Calculated properties

* CdHgZn6Te8 in Cm, +1.5% uniaxial strain along [010]: PET-OMAD-S (machine-learned potential) energy relative to the unstrained cell 1.040 meV/atom, uniaxial stress, positive in tension 0.751 GPa
* Mg₃BN₃ in P4/mmm, #123, (100)-plane biaxial strain: -0.75%: DFT-LDA energy relative to the unstrained cell 1.296 meV/atom, mean in-plane stress, positive in tension -2.571 GPa